Within r2SCAN, an O atom (bonded to 2 In, 1 Ga and 1 Zn; 2.96 Å from the defect) at an O vacancy holding one H (charge -1; as H on metal; the missing O was bonded to 2 Ga and 1 Zn; nearest metals Zn at 1.5 Å, Ga at 1.7 Å, Ga at 2.1 Å, In at 3.3 Å and In at 3.8 Å) in amorphous InGaZnO4 of low density (5.24 g/cm³) (remark: not checked against measurements; a learned potential made the glass; metals trap two of the electrons, and in HSE06 such forms are almost never as stable as charge +1; without the cell's charged background, about 0.2 eV higher per unit of positive charge; with the core hole its sign may differ) is found to have an initial-state oxygen 1s core-electron binding energy minus its mean value in the film without defects of 0.26 eV and an initial-state O 1s core-level binding energy shift relative to the same atom in the defect-free structure of -0.33 eV.